DFT results

| Formula | Space group | measured | Method | r²SCAN bandgap including SOC [eV] |
|---|---|---|---|---|
| Fr<sub>3</sub>LaAs<sub>2</sub>O<sub>8</sub> | P-3m1, no. 164 | - | r2SCAN + spin-orbit coupling | 4.52 |
| CsInH<sub>2</sub>P<sub>2</sub>O<sub>8</sub> | P2<sub>1</sub>/c, no. 14 | - | r2SCAN + spin-orbit coupling | 4.99 |
| V<sub>3</sub>YBa<sub>2</sub>O<sub>11</sub> | P2<sub>1</sub>/c, no. 14 | - | r2SCAN + spin-orbit coupling | 3.86 |
| ordered Rb<sub>0.5</sub>K<sub>0.5</sub>Au<sub>2</sub>As | I-4, no. 82 | - | r2SCAN + spin-orbit coupling | 0.41 |
| Cd<sub>2</sub>OsH<sub>6</sub> | Fm-3m, no. 225 | - | r2SCAN + spin-orbit coupling | 2.76 |
| Cu2InGaS4 | I-42m | - | r2SCAN + spin-orbit coupling | 0.57 |
| TlRbSiSeS<sub>2</sub> | C2/m, no. 12 | - | r2SCAN + spin-orbit coupling | 2.39 |
| C<sub>16</sub>H<sub>14</sub>N<sub>4</sub>O<sub>2</sub> | P-1, no. 2 | - | r2SCAN + spin-orbit coupling | 1.28 |
| ScRb<sub>2</sub>Si<sub>4</sub>O<sub>10</sub>F | I4/m, no. 87 | - | r2SCAN + spin-orbit coupling | 5.48 |
| Ga<sub>7</sub>Se<sub>10</sub> | R32, no. 155 | - | r2SCAN + spin-orbit coupling | 2.02 |
| C<sub>14</sub>H<sub>17</sub>N<sub>3</sub>O<sub>4</sub>S | P-1, no. 2 | - | r2SCAN + spin-orbit coupling | 2.19 |
| TiBa<sub>2</sub>O<sub>4</sub> | I4/mmm, no. 139 | - | r2SCAN + spin-orbit coupling | 2.20 |
| Ca<sub>7</sub>SiN<sub>6</sub> | Pbcn, no. 60 | - | r2SCAN + spin-orbit coupling | 2.35 |
| CsKCdH4 | Cmcm | - | r2SCAN + spin-orbit coupling | 3.15 |
| C20H12Cl4N2 | P21/c | - | r2SCAN + spin-orbit coupling | 2.16 |
| SbSe<sub>2</sub> | C2/m, no. 12 | - | r2SCAN + spin-orbit coupling | 0.87 |
| AcHS | P63/mmc | - | r2SCAN + spin-orbit coupling | 2.83 |
| MgBiSe<sub>2</sub>I | C2/m, no. 12 | - | r2SCAN + spin-orbit coupling | 1.46 |
| Rb3ZrSe3 | C2/m | - | r2SCAN + spin-orbit coupling | 0.62 |
| C<sub>12</sub>H<sub>10</sub>N<sub>4</sub> | P2<sub>1</sub>/c, no. 14 | - | r2SCAN + spin-orbit coupling | 2.40 |
| AuCuK<sub>2</sub>Cl<sub>6</sub> | I4/mmm, no. 139 | - | r2SCAN + spin-orbit coupling | 0.12 |
| Ca<sub>7</sub>Ge<sub>2</sub>NbN<sub>9</sub> | P2<sub>1</sub>/m, no. 11 | - | r2SCAN + spin-orbit coupling | 2.63 |
| GaLiNa<sub>2</sub>P<sub>2</sub> | Ibam, no. 72 | - | r2SCAN + spin-orbit coupling | 1.28 |
| BaSbAsO6 | P312 | - | r2SCAN + spin-orbit coupling | 3.89 |
| SnFrBr<sub>3</sub> | Pm-3m, no. 221 | - | r2SCAN + spin-orbit coupling | 0.15 |
| SrPtUO6 | P-31c | - | r2SCAN + spin-orbit coupling | 1.29 |
| TiC<sub>2</sub>N<sub>6</sub>H<sub>12</sub>F<sub>6</sub> | C2/m, no. 12 | - | r2SCAN + spin-orbit coupling | 3.14 |
| PaNaK<sub>2</sub>Se<sub>4</sub> | P2/m, no. 10 | - | r2SCAN + spin-orbit coupling | 1.21 |
| C<sub>4</sub>H<sub>6</sub>N<sub>2</sub>O<sub>7</sub>SSr | P-1, no. 2 | - | r2SCAN + spin-orbit coupling | 3.42 |
| cubic Cs3Sb | Fm-3m | band gap 1.6 eV (DO3) | r2SCAN + spin-orbit coupling | 1.25 |
| Ac<sub>2</sub>AgRbF<sub>8</sub> | Pmmm, no. 47 | - | r2SCAN + spin-orbit coupling | 3.69 |
| Sn<sub>2</sub>OBrF | Cmme, no. 67 | - | r2SCAN + spin-orbit coupling | 1.94 |